When F-covered W(100) at a coverage of 2.5 F atoms/nm², starting from the clean surface (simulation cell with a 0.80 nm² cross-section parallel to the surface) is calculated with r2SCAN+rVV10 (remark: r2SCAN+rVV10's magnetism here may be an artefact), the mean Bader charge (added F bonded to 1 W) is -0.68 e and the mean F-W bond length (added F bonded to 1 W) is 1.884 Å.

When initially clean m-WO3(001) with an adsorbed HBr density of 5.5 × 10¹⁴ cm⁻² (simulation cell with a 1.08 nm² cross-section parallel to the surface) is calculated with r2SCAN+rVV10, the mean Bader charge (added H bonded to 1 O) is 0.64 e and the mean H-O bond length (added H bonded to 1 O) is 1.019 Å.

When initially unpassivated HfN(100) with fluorine adsorbed to an areal density of 1.2 atoms/nm² (simulation cell with a 0.81 nm² cross-section parallel to the surface) is calculated with r2SCAN+rVV10, the mean Bader charge (added F bonded to 1 Hf) is -0.76 e and the mean F-Hf bond length (added F bonded to 1 Hf) is 1.943 Å.

We ran r2SCAN+rVV10 on O-covered Nb(110) at a coverage of 6.5 O atoms/nm², starting from the clean surface (simulation cell with a 0.92 nm² cross-section parallel to the surface) and found that its mean Bader charge (added O bonded to 3 Nb) is -1.24 e and its mean O-Nb bond length (added O bonded to 3 Nb) is 2.042 Å.